Formula & System & Functional & Remark & E$_{bind}$ of H (isolated-atom reference, positive = stable against loss of the atom), same charge 0 with and without the atom [eV] & Energy gained on binding a free hydrogen atom when the Fermi level lies at the valence band maximum of silicon [eV] & H detachment energy to a free atom (electron chemical potential at Si midgap, positive if bound) [eV] & Hydrogen binding energy referenced to the free atom for a Fermi level at the silicon conduction band edge (positive when bound) [eV] \\
\hline
Si dangling bond (backed by three O) with added H near the interface of SiO2 on Si(001) under 1.5% biaxial tension & 3.6 Å deep in a-SiO$_2$, measured from interface 2 & HISS & one site in one model; a lower structure may be missing; the same calculation in HSE06 missed its lab check & 4.29 & 4.12 & 4.29 & 4.29 \\